Simulation summary

SnSi5C6 [C222]; GFN1-xTB (tight binding); m_e* 0.42 m_e
monoclinic Al1 In1 S2 [C2]; r²SCAN (remark: doubtful: this method may have relaxed the cell to another structure than the given one); m_e* 0.63 m_e
monoclinic Bi3 Sb1 Se1 Te5 [Cm]; r2SCAN+D3(BJ); m_e* 0.12 m_e
orthorhombic ZnTiO3 (zinc metatitanate) [Cmc2_1]; r²SCAN (remark: doubtful); m_e* 2.23 m_e
monoclinic Bi2 La2 O4 S1 Se1 [Pm]; DFT-LDA; m_e* 0.87 m_e
trigonal Lu1 O6 Sb1 Ti1 [P312]; DFT-LDA; m_e* 0.81 m_e
tetragonal Ca1 Cl4 Pb1 [P4/mmm]; r²SCAN; m_e* 0.45 m_e
cubic Mg1 Rh1 Ti1 Tl1 [F-43m]; MS1; m_e* 1.26 m_e
trigonal F1 Li2 O2 Rh1 [P-3m1]; HSE; m_e* 1.19 m_e
monoclinic Al1 Cu3 In2 O6 [C2/m]; r²SCAN; m_e* 0.54 m_e
monoclinic Br1 Cl1 I6 Mg4 [Cm]; rVV10; m_e* 0.28 m_e
orthorhombic Al4 As1 Ga1 Sb4 [Imm2]; r²SCAN; m_e* 0.14 m_e
trigonal Al6 As5 Sb1 [P3m1]; TASK; m_e* 0.41 m_e
monoclinic ScVO4 (scandium orthovanadate) [P2/c]; r2SCAN+D3(BJ)-ATM; m_e* 3.31 m_e
B1 caesium fluoride, +2.25% biaxial strain in the (001) plane, other dimensions held; GGA-PBEsol; m_e* 0.41 m_e
CdZn2SSe2 [Cm]; MGGAC; m_e* 0.18 m_e
rhombohedral As1 Ca1 Cl1 Mg1 [R-3m]; HSE06+D3(BJ); m_e* 0.38 m_e
rhombohedral Cd2 Mg5 S7 [R3m]; GGA-PBEsol; m_e* 0.22 m_e
monoclinic As1 Bi1 Te3 [P2_1/m]; GGA-PBEsol; m_e* 0.16 m_e
orthorhombic Se1 Te3 Zn4 [Pmm2]; LDA+U; m_e* 0.11 m_e
rhombohedral Ag2 Cl6 In1 Tl1 [R-3]; GGA-PBEsol; m_e* 0.54 m_e
Sr6Al4AsP7 [P1]; r²SCAN; m_e* 0.72 m_e
tetragonal Au1 Cs2 Na1 O1 [P4/mmm]; PBEsol+D3; m_e* 0.24 m_e
NaMgCuSe2 [P2/c]; rev-vdW-DF2; m_e* 0.34 m_e
trigonal Se1 Sr3 Te2 [P-3m1]; DFT-LDA; m_e* 0.36 m_e
KLi2P [Pmmn]; PBEsol+D3; m_e* 0.31 m_e
orthorhombic Cd1 Mg3 O4 [Cmmm]; r²SCAN; m_e* 0.31 m_e
Zn3Ga2O6 [R3m]; r2SCAN+rVV10; m_e* 0.22 m_e
monoclinic As1 S3 Zn1 [C2/m]; rVV10; m_e* 0.20 m_e
tetragonal Al2 Ga1 N4 Sc1 [P-42m]; AM05; m_e* 0.32 m_e
CsAuC2 [P42/mmc]; DFT-LDA; m_e* 0.35 m_e
hexagonal As1 B1 Ga1 N1 [P-6m2]; r2SCAN+D3(BJ); m_e* 0.10 m_e